Task: estimate the LDA result for Sr2IrAuIn4 [Amm2] (remark: doubtful: it includes the strain energy of another functional's geometry).
Answer: formation energy -0.52 eV/atom

Task: estimate the AM05 result for Cu2In5GaP4S4 [I-42m] (remark: doubtful: it includes the strain energy of another functional's geometry).
Answer: mixing enthalpy with respect to P-4m2 CuIn3P2S2 and P-4m2 CuGa3P2S2 1.210 meV/atom

Q: What does MS0 give for the (100) facet of chromium arsenide (Cr2As) [P4/nmm] (7.0 Å film) (remark: doubtful)?
A: The calculated E_gap is 0.00 eV.

Q: What does vdW-DF-C09 give for Na2CdBr2Cl2 [Cmmm]?
A: The bulk modulus B is 20 GPa.

Q: What does PBEsol give for InSeO3F(010) [P21/m] (10.2 Å film)?
A: The calculated Eg (direct) is 3.503 eV.

Task: estimate the MS0 result for copper molybdenum chloride (Cu2MoCl6) [R3].
Answer: N(E) within ~0.2 eV of EF 0.483 states/eV per atom, spin polarization around the Fermi energy 99.93 % and maximum site-projected spin moment 1.994 Bohr magnetons

Q: What does r2SCAN give for Si substituting for Co in cubic Laves phase TiCo2 (1 in 16)?
A: The N(E) within ~0.4 eV of EF is 1.257 states/eV per atom.

Task: estimate the r2SCAN+D3(BJ) result for Mg3Sc4Cu intermetallic [P4/mmm].
Answer: N(E) within ~0.4 eV of EF 0.885 states/eV per atom

Task: estimate the HSE06 result for the (110) facet of FeZn intermetallic [P4/mmm] (5.4 Å film) (remark: doubtful: the cells may be in different spin or electronic states, so their differences needn't come from the stated change).
Answer: electron work function 4.20 eV

Q: What does PET-MAD-S 1.6 (machine-learned potential) give for Sc substituting for Y (15-fold site) in yttrium arsenide (Y5As3) [P63/mcm] (1 in 20)?
A: The substitution energy is 0.33 eV.

Task: estimate the PBEsol result for the (110) facet of indium mercury telluride (In6HgTe4) [P-1] (4.0 Å film).
Answer: surface energy γ 0.23 J/m2

Q: What does r2SCAN+SOC give for a neutral Ga vacancy in Sc2GaAlN4 [C2/m] (32-atom cell, from the pure elements)?
A: The defect formation enthalpy ΔHf is 6.15 eV.